tetragonal ordered Sc0.5Al0.5N (P4/mmm, no. 123), biaxially strained by -0.8% in the (001) plane / PET-MAD-S 1.6 (machine-learned potential) / E_strain: 1.911 meV/atom / average in-plane normal stress (+ tensile, − compressive): -3.931 GPa
rhombohedral MgBi2HfO6 (R3, no. 146), [11-20], [0001] shear strain component = +3% / MS0 / E_strain: 1.728 meV/atom / σ_shear: 1.232 GPa